Simulation summary

- PbCu2F6 (C2/m): r²SCAN magnetic moment per atom 0.00 μ_B/atom
- monoclinic SrMnO3 (#12): r2SCAN+U magnetic moment per atom 0.00 μ_B/atom